DFT results

1. Sc3H2CO [R3m, No. 160]: PBE density 3.63 g/cm³, energy above competing phases 37 meV/atom, cohesive energy 5.32 eV/atom, states at Fermi level 0.27 per eV per atom
2. Hf3Rh3Ge2Si [P-62m, No. 189]: r2SCAN net moment 0.00 μB/atom
3. ordered KMg0.5Zn0.5P [Ibam, No. 72]: r2SCAN+rVV10 with independent particles and r2SCAN+rVV10's gap electronic permittivity by independent particles 6.96, spread of the onset of absorption between polarisations 0.46 eV
4. La4PdTl12 [Im-3m, No. 229]: PBEsol, quasi-harmonic to first order mean linear thermal expansion at 300 K by PBEsol 19.1 10⁻⁶/K, mean Grüneisen parameter at 300 K by PBEsol 2.13, thermal pressure coefficient at 300 K by PBEsol 3.30 MPa/K